AgBrCl [Cm, no. 8]; HSE06; computed band gap E$_{g}$ 0.89 eV
PSnTe$_{2}$Y$_{4}$ [P2/m, no. 10]; r2SCAN+rVV10; compression modulus 68 GPa
O$_{2}$Tb$_{2}$Te [I4/mmm, no. 139]; r²SCAN; nearest-neighbour Tb–O distance 2.25 angstrom; nearest-neighbour Tb–Te distance 3.44 angstrom
intermetallic Y$_{3}$Au$_{4}$Al$_{4}$ [Immm, no. 71]; r²SCAN; product of resistivity and electron mean free path along the least favourable axis 26.5 ×10⁻¹⁶ Ω m²
intermetallic Ta$_{6}$Ru$_{5}$Pd [Immm, no. 71]; r²SCAN; principal EFG component V$_{zz}$ at the Pd site 4.87 ×10²¹ V/m²; quadrupole asymmetry parameter for palladium 0.02; unsigned quadrupole coupling constant (QCC) of Pd 77.7 MHz; highest pure quadrupole resonance frequency of palladium 23.3 MHz
titanium palladium carbide Ti$_{6}$PdC$_{4}$ [Cmcm, no. 63]; r²SCAN; second-order elastic constant C$_{44}$ 100 GPa; second-order elastic constant C$_{55}$ 120 GPa; second-order elastic constant C$_{66}$ 148 GPa
Ca6Ni5O15 [P21]; r2SCAN+U shifted to the HSE06 gap; zero-frequency electronic refractive index 2.32; high-frequency dielectric constant 5.39; refractive index at 589 nm 2.51; static electronic birefringence 0.235; Δn at 589 nm 0.288; direct absorption onset at α = 1 μm⁻¹ 2.53 eV
Mg2Pt3Zn2 [C2/m]; r²SCAN; product of resistivity and electron mean free path along the least favourable axis 13.1 ×10⁻¹⁶ Ω m²